First-principles data

formula  space group  system  functional  remark  phonon-limited basal-plane resistivity at 300 K [uOhm cm]  c-axis resistivity due to electron-phonon scattering at 300 K [uOhm cm]  electron-phonon coupling constant λ  electronic mean free path ℓ at 300 K [nm]  expt.
C1 Hf1 Nb1 Sn1  P-6m2, no. 187  -  DFT-r2SCAN  -  31.23  98.72  0.898  3.825  -
Pd2GaAl2  P-3m1  -  DFT-r2SCAN  -  6.576  11.05  0.232  20.37  -
Cu1 La1 Sb1  P63/mmc, no. 194  -  DFT-r2SCAN  doubtful  118.5  212.6  1.113  1.426  -
fcc Ca  Fm-3m  -1.5% uniaxial strain along [111]  DFT-PBEsol  -  10.37  11.15  0.160  14.30  unstrained Ca (Fm-3m): resistivity = 3.42 μΩ cm (298 K)